Calculated properties

Task: estimate the DFT-LDA result for Ta₄Te₇S [Pm] (remark: doubtful: the cells may differ in a second way, such as a distortion that only some of them made, so their differences needn't come from the stated change).
Answer: DOS within ~0.4 eV of EF 0.561 states/eV per atom

Task: estimate the r2SCAN+SOC result for Mg substituting for Ag (site 2 of 3) in Ag5Cu3 [R-3m] (1 in 20).
Answer: DOS within ~0.4 eV of EF 0.269 states/eV per atom